Crystal & Space group & Method & Remark & net magnetization [μ_B/atom] & lab value \\
\hline
MnFeGaO4 & Imma & r2SCAN & - & 0.00 & MnFeGaO4 (spinel, Fd-3m): saturation moment per atom 0.0786 μB (slowly cooled) \\
CaHfIr2 & P4/mmm & PBEsol & - & 0.00 & - \\
Mn11Si8 & Pnma & r2SCAN & - & 1.51 & - \\
Ca4Sb2Te & Fd-3m & r²SCAN+rVV10 & - & 0.00 & - \\
InWO4 & Cmmm & HSE06 & the magnetic order is undecided & 0.17 & - \\
ordered CdSn0.5Ge0.5P2 & I-4 & r²SCANh & - & 0.00 & - \\
Zr2Au3Al5 & Cmc21 & r²SCAN+rVV10 & - & 0.00 & - \\
AgZn2AlSe4 & I-42m & r²SCAN+rVV10 & - & 0.00 & - \\
NiV9O15 & P-1 & r²SCAN+rVV10 & the magnetic order is undecided & 0.60 & - \\
Bi3ScO6 & R-3 & r2SCAN & - & 0.00 & - \\
La2O2Se & P-3m1 & r²SCAN+rVV10 & - & 0.00 & - \\
Zn2V4O9 & C2/c & r²SCAN+U & the magnetic order is undecided & 0.00 & - \\